Within r2SCAN, SrLa4 in I4/mmm is found to have an elastic stiffness C11 of 44.5 GPa, an elastic stiffness C12 of 0.9 GPa, an elastic stiffness C13 of 14.9 GPa, an elastic stiffness C33 of 33.9 GPa, an elastic stiffness C44 of 17.3 GPa and an elastic stiffness C66 of 6.6 GPa.
Rb4BeO3 in P-1 was studied in r2SCAN, where its elastic stiffness C11 equals 56.2 GPa, its elastic stiffness C12 equals 20.5 GPa, its elastic stiffness C13 equals 19.7 GPa, its elastic stiffness C22 equals 63.7 GPa, its elastic stiffness C23 equals 22.9 GPa and its elastic stiffness C33 equals 45.5 GPa.